| Compound | Space group | System | Theory | Remark | Result |
|---|---|---|---|---|---|
| calcium difluoride (CaF2) | Fm-3m, No. 225 | substitutional Ta on the Ca site | DD-RSH-CAM | this charge state isn't settled | nearest-neighbour Ta–F distance, charge state +3 1.97 Å; magnitude of the Ta displacement from its lattice site for defect charge +3 0.04 Å; nearest-neighbour Ta–F distance, charge state +2 2.05 Å; magnitude of the Ta displacement from its lattice site for defect charge +2 0.01 Å; nearest-neighbour Ta–F distance, charge state +1 2.19 Å; magnitude of the Ta displacement from its lattice site for defect charge +1 0.00 Å |
| the gas-phase dissociation SnClI → SnI + Cl | - | - | ωB97M-V//ωB97X-D3(BJ) | not checked against measurements | bond dissociation energy at 0 K 3.81 eV |
| bromellite (beryllia) | - | Li interstitial defect, direction-averaged, q = +1, n_def = 1e20 cm⁻³, carrier-phonon scattering not included | HSE06 (partly with r2SCAN force constants) + T-matrix and Boltzmann transport | the same calculation in r2SCAN missed its lab check on dopants that give free carriers; the defect's scattering is probably a little low | lattice thermal conductivity at 300 K with defect scattering from force-constant changes only (defect mass neglected) 270 W/(m·K) |
| SiH(NMe2)3 adsorbed on bare cubic TaN(100), distorted | - | molecularly adsorbed at 0.65 per nm² | vdW-DF2 | the thin slab distorts; the surface is metastable, as it has a lower form | shortest bond from adsorbate N to surface Ta 2.33 Å |
| free-standing β-Ga2O3 (100) slab (C2/m phase) with 6 cation layers | - | 12.2 × 3.0 × 5.8 Å cell setting, 2×1 lateral supercell, uptake of 4 H2O per 35 Å² of each surface | r2SCAN+rVV10 | this method missed its lab check | surface energy (mean of both faces, relative to the crystal and free H2O at 0 K) -0.67 J/m^2; [E(slab + n H2O) − E(bare slab) − n E(H2O)]/n -0.858 eV |
| 211 MAX phase Nb2AlC | - | at the r2SCAN equilibrium geometry | r2SCAN + Boltzmann transport with a constant relaxation time | this method missed its lab check on Hall coefficients for a constant mean free path; so anisotropic that a polycrystal's value can lie far from the mean | weak-field ordinary Hall coefficient at 295 K with the magnetic field along the a axis -4.16 ×10⁻¹⁰ m³/C; low-field ordinary Hall coeff. (295 K, B ∥ c, n-type negative) -0.363 ×10⁻¹⁰ m³/C; direction-averaged initial slope dρ_H/dB of the ordinary Hall resistivity at 295 K (negative if electron-like) -2.89 ×10⁻¹⁰ m³/C |
| single N atom inserted into amorphous TiSi | - | averaged over cells, tunneling neglected | PBEsol + harmonic transition-state theory on rescaled r2SCAN geometries and vibrations | not checked against measurements; a site's energy may be too low, if the glass itself settled; mostly host atoms move at a saddle, so the prefactor is poor; for H in metallic glasses such barriers are mostly above the measured ones; a learned potential made the glass; may be off by several orders of magnitude | diffusion coefficient at 25 °C as log₁₀(D/(m²/s)) -45.5; diffusion coefficient at 100 °C as log₁₀(D/(m²/s)) -37.7; diffusion coefficient at 400 °C as log₁₀(D/(m²/s)) -23.9 |
| I-loss channel forming InHI⁻ in DEA to gaseous InHI2 | - | - | PBE0-D3(BJ)//ωB97X-D3(BJ) | not checked against measurements | reaction threshold energy from thermochemistry at 0 K 0.55 eV |
| Si DB with Si_2O backbonding near the Al2O3/Si(001) interface | - | 0.6 Å into the Si from interface 2, the lower (001) face of Si against Al2O3, total charge +1, reaction: Si-H + H on an anion → bare Si + H2 | HISS | one path at one site in one model; the same calculation in HSE06 missed its lab check | transition-state energy relative to the isolated neutral dangling bond, gas-phase H2 and a hole at the Si valence-band maximum -0.10 eV; final-state energy minus the summed energies of the lone neutral dangling bond, gas-phase H2 and a hole at the Si valence band edge -0.38 eV |
| bare Mo(110) | - | Mo(CO)6 adsorbed on a full inhibitor layer of pyrrole (bound by pyrrole → C4H4N* + ½ H2; 4.6 per nm²), less one molecule per cell,, 1.54 nm² cell, gas at 10 Pa | transition-state theory on rev-vdW-DF2//r2SCAN+rVV10 | not checked against measurements; with estimated vibrations | log10 θ_mol,eq (fractional, non-reactive) at 250 °C -12.1 |
| tungsten mononitride (WN) | Pm-3m, No. 221 | substitutional Zn on the W site, chemical-potential range limited by precipitation of the pure elements or by vacancies forming spontaneously, without other compounds as competing phases | PBEsol on r2SCAN geometries | not checked against measurements | E_sol(Zn), W-rich, μ_Zn = E_bulk(Zn) 2.85 eV; E_sol(Zn), N-rich, μ_Zn = E_bulk(Zn) 1.76 eV |
| 180°-twisted MoSe2-on-WSe2 bilayer with eclipsed cations and staggered anions (AbA CbC) | - | sites lettered from the bottom, anions in capitals, strained to a common lattice, doped by two symmetric gates, carriers at 300 K, atoms held fixed, steps are vacuum above minus below, each extrapolated to the plane midway between the outermost atoms | DFT (LDA) | the same calculation in r2SCAN+rVV10 missed its lab check | potential step at a hole density of 3×10¹³ cm⁻² -90.6 mV; potential step at a hole density of 1×10¹³ cm⁻² -60.1 mV; potential step at a hole density of 0.3×10¹³ cm⁻² -47.5 mV; electrostatic potential jump in the absence of free carriers -41.5 mV; ΔV at ne = 0.3×10¹³ cm⁻² -51.7 mV; ΔV at ne = 1×10¹³ cm⁻² -73.3 mV |
| gas-phase dissociation Ta(NtBu)Cl3⁻ → Ta(NtBu)Cl2 + Cl⁻ | - | - | ωB97M-V//ωB97X-D3(BJ) | not checked against measurements | E_diss at 0 K 2.56 eV |
| H at an interstitial site in amorphous In-Ga-Zn oxide (In:Ga:Zn = 4:2:3 at. ratio) | - | - | DFT (r2SCAN) | a learned potential made the glass; not checked against measurements; the RPA puts such levels lower in energy | standard deviation across defect sites of the +1/-1 thermodynamic transition level (non-hydride configurations excluded at charge -1) 0.21 eV |
| gaseous Al(hfac)(CH3)2 | - | hfac: hexafluoroacetylacetonate | ωB97X-D3(BJ) | - | molecular dipole moment 1.15 D |
| bare NiSi(010), in the setting Pnma, whose b is the shortest axis | - | intact adsorbed B2H6, coverage 0.89 per nm² | r2SCAN on r2SCAN+rVV10 geometries | the thin slab distorts; the surface is metastable, as it has a lower form; at best metastable, as a reacted form is lower; a bond of the surface opens | work function of the adsorbate-covered surface 4.60 eV |
| free-standing (100) slab of polar orthorhombic (Pca21) Hf0.5Zr0.5O2 with 5 cation layers | - | polar axis along c, alternating Hf and Zr planes, clean surfaces | r2SCAN on r2SCAN+rVV10 geometries | not checked against measurements | surface energy (mean of both faces) 1.59 J/m^2; ΔE_tot w.r.t. the bulk P21/c phase 559.5 meV per cation; parent bulk phase energy with the monoclinic (P21/c) bulk set to zero 54.6 meV per cation; vacuum-level shift on going from the negatively to the positively polarised face -0.13 eV |
| O-covered Ru(0001) at a coverage of 15.9 O atoms/nm², starting from the clean surface | - | 0.76 nm^2 surface supercell | RPBE//r2SCAN+rVV10 | r2SCAN+rVV10 missed its lab check on level shifts | vacuum level relative to the Fermi level 6.03 eV; modification-induced work function change, ΔΦ 1.24 eV |
| the gas-phase ion-pair formation e⁻ + Ru(CO)(N2) → Ru(CO)⁻ + N2⁺ + e⁻ | - | - | B2GP-PLYP-D3(BJ)//ωB97X-D3(BJ) | not checked against measurements; spin-contaminated | reaction threshold energy from thermochemistry at 0 K 15.41 eV |
| aqueous-phase Ge–F hydrolysis of [GeF4–F]⁻ with H3O⁺ acting as the acid | - | 3 extra explicit H2O, [etchant] = 1 M, associative pathway | PBE0-D3(BJ)/SMD//B3LYP-D4 | this method missed its lab check | free energy of activation ΔG_act (25 °C, max. rise from reactants or any prior minimum) 57.0 kJ mol⁻¹; base-10 logarithm of the per-bond Eyring rate in s⁻¹ at 25 °C and an etchant concentration of 1 mol L⁻¹ 2.8 |
| dipolar dissociation (DD) channel e⁻ + TiF(OH) → F⁻ + [Ti(OH)]⁺ + e⁻ (gas phase) | - | - | PBE0-D3(BJ)//ωB97X-D3(BJ) | not checked against measurements; an electronic state is unsure | reaction threshold energy from thermochemistry at 0 K 9.65 eV |
| ferroelectric orthorhombic hafnium dioxide | - | substitutional Al on the Hf site, charge 0, spin 1/2, about C1 symmetry, nucleus: O with 3 Hf at 2.01 to 2.22 Å, 2.67 Å from the atom with the most spin | r2SCAN on HSE06 geometries | a lower, rearranged state exists; the electron may be partly the host's own | CQ(¹⁷O) 1.76 MHz; atomic spin population (Voronoi partitioning) 0.068 electrons |
| interstitial O at the Σ3 (112)[1-10] STGB in CsCl-structured NiAl | - | number of solute atoms per unit GB area = 2.49 nm⁻² | DFT (r2SCAN) | - | smallest distance between an oxygen atom and any aluminum atom 1.79 Å; smallest distance between an oxygen atom and any nickel atom 1.96 Å; Bader charge qB of the O impurity -1.75 e; expansion normal to the boundary relative to the clean boundary 0.17 Å |
| non-crystalline HfO2 layer over a non-crystalline In3GaZn2O8 underlayer | - | O atom (bonded to 3 In at 2.05 to 2.25 Å and 1 Hf at 2.26 Å; 0.7 Å into the amorphous In3GaZn2O8 from the interface) in a stack | hybrid DFT (HSE06) | one small model of the interface | net charge on O from ground-state IAO population analysis -0.82 e |
| a-InGaZnO4 cooled at a rate of 270 × 10¹² K/s | - | O atom (bonded to 1 In, 1 Ga and 1 Zn; 3.40 Å from the defect) at interstitial H (charge -1; as a hydroxyl; nearest metals Ga at 2.2 Å, Ga at 2.3 Å, Ga at 2.6 Å, Zn at 2.7 Å and Ga at 2.8 Å) | LAK on r2SCAN geometries | such values missed their lab check; a learned potential made the glass; metals trap two of the electrons, and in HSE06 such forms are almost never as stable as charge +1; includes a lasting rearrangement of the glass | nuclear quadrupole coupling constant C_Q of ¹⁷O 4.72 MHz |
| amorphous In-Ga-Zn-O (In:Ga:Zn = 3:1:1) | - | In atom (bonded to 6 O; 3.64 Å from the defect) at an O vacancy holding one H (charge +1; as H on metal; the missing O was bonded to 3 In and 1 Ga; nearest metals Ga at 1.7 Å, In at 2.3 Å, In at 2.6 Å, In at 2.7 Å and In at 3.3 Å) | HSE06 on r2SCAN geometries | such values missed their lab check, which had only other elements; a learned potential made the glass | quadrupole coupling constant C_Q of ¹¹⁵In -190 MHz |
| 4H-carborundum | P63mc, No. 186 | vacancy on the Si sublattice paired with a vacancy on the C sublattice, 4H polytype, charge -3, spin 1/2, on the hexagonal site of C and the quasi-cubic site of Si, about Cs symmetry, nucleus: C with 4 Si at 1.87 to 1.90 Å, 4.82 Å from the atom with the most spin, mean of 2 alike | PBEsol on HSE06 geometries | - | ¹³C isotropic hyperfine parameter a_iso 25.0 MHz; axial component b of the carbon-13 hyperfine tensor (A∥ = a + 2b) 2.80 MHz; atomic spin population (Voronoi partitioning) 0.033 electrons |
| gaseous B(NEtMe) | - | name: (ethylmethylamido)boron | ωB97M-V//ωB97X-D3(BJ) | not checked against measurements | adiabatic IP 8.11 eV |
| single-atom O adsorbate on free-standing puckered SnSe monolayer | - | - | hybrid DFT (HSE06) | the same atoms are lower as another defect; one charge is never the lowest in HSE06 (negative U); an unsure charge correction; such values missed their lab check | charge-state transition level (-/2-) referenced to the VBM 0.69 eV; charge-state transition level (-/2-) under the CBM 0.91 eV; vacuum-aligned ε(-1/-2) -4.08 eV |
| monoclinic zirconium oxide | P21/c, No. 14 | vacancy on the O sublattice, O site in a shell of 4 Zr, mean radius 2.21 Å, charge states 0 and -1 with net moments of 0 μB and 1 μB respectively | hybrid DFT (HSE06) | from an extrapolated curve; such barriers missed their lab check, and real ones can be far lower | classical e⁻ capture barrier (CCD curve crossing, q_initial = 0) 0.05 eV; Marcus barrier height for electron trapping at the defect with charge 0 0.05 eV |
| amorphous In-Ga-Zn-O (In:Ga:Zn = 2:1:3) | - | O atom (bonded to 1 In and 2 Zn; to 2 In and 2 Zn without the defect; 3.07 Å from the defect) at an O vacancy (charge +2; the missing O was bonded to 2 In and 2 Zn; nearest metals Zn at 2.5 Å, Zn at 2.5 Å, In at 2.5 Å, In at 3.0 Å and Zn at 3.1 Å) | LAK on r2SCAN geometries | such values missed their lab check; a learned potential made the glass | nuclear quadrupole coupling constant C_Q of ¹⁷O 3.55 MHz |
| dissociation of Al(CH3)2Cl* into Al(CH3)2* and Cl* on the Al-terminated θ-CuAl2(001) surface precovered with 10.9 N atoms/nm² | - | cell cross-section 1.46 nm^2 | harmonic transition-state theory on rev-vdW-DF2 | this method missed its lab check on clean surfaces' barriers; the surface itself rearranges; may include a further rebuilding of the surface; any barrier to entering the layer is left out | base-10 logarithm of the reaction probability per incident gas molecule at 300 °C, if not blocked by the layer 0.0 |